Simulation summary

At the DFT (PBEsol) level, the (100) surface of Cu2InAlSe4 [I-42m] (8.5 Å film) shows an ionization energy of 4.81 eV.
At the DFT-LDA level, the (100) surface of BeTl2SiTe4 [I-42m] (8.3 Å film) shows an ionization energy of 5.45 eV.
According to vdW-DF-cx, a sheet of ScSbSe3 [P21/m] (2 layers) has an ionization energy of 5.39 eV.
At the N12-SX level, MgBe2Zn2S5 (11-20) [R3m, #160] (d_slab = 5.5 Å) shows an ionization energy of 6.74 eV.
At the HSEsol level, In2Ga2As3Sb (010) [Cm, #8] (d_slab = 4.2 Å) shows an ionization energy of 5.59 eV.
At the N12-SX level, a sheet of SnHfSe3 [P21/m] (2 layers) shows an ionization energy of 5.01 eV.
At the HLE17 level, a 2D form of titanium trisulfide [Cmcm, #63] (2 ML) shows an ionization energy of 6.91 eV.
According to vdW-DF2, Tl2ZnSiTe4 (100) [I-42m, #121] (d_slab = 16.7 Å) has an ionization energy of 5.66 eV.